{"formula": "a-InGaZnO4 (cooling rate 270 K/ps)", "case": "O atom (bonded to 2 In and 1 Zn at 1.88 to 2.07 Å), defect-free, quenched sample 8", "xc": "r2SCAN with semicore states", "remark": "such values missed their lab check; a learned potential made the glass", "¹⁷O C_Q [MHz]": 5.05}